hexagonal TiNbN2 (P-6m2) was studied in PBE (remark: doubtful: it includes the strain energy of another functional's geometry), where its enthalpy of formation equals -1.42 eV atom⁻¹.